DFT results

formula; space group; method; calculated E_gap [eV]
Mn₃Pt₄Al; P4/mmm; DFT (r2SCAN); 0.00
Cs₂Cu₃Se₄; Ibam; DFT (r2SCAN); 0.00
HfCu₄Al₈; I4/mmm; DFT (r2SCAN); 0.00
Ga₈O₁₁F₂; C2/m; hybrid DFT (HSE06); 4.15